r2SCAN run on Ge2Si [Pmn21], neutral Si-on-Ge antisite (next to 4 Ge), 24-atom cell finished: mean radial displacement of the defect's first coordination shell (positive outward) = -0.039 angstrom, maximum host-atom displacement Δr_max = 0.042 angstrom
PBE run on ordered Ga0.5In0.5As0.5Sb0.5 [P3m1, #156], neutral In-on-Sb antisite defect (next to 3 Ga and 1 In), cell size N_atoms = 36 finished: mean radial displacement of the defect's first coordination shell (positive outward) = -0.038 angstrom, maximum host-atom displacement Δr_max = 0.053 angstrom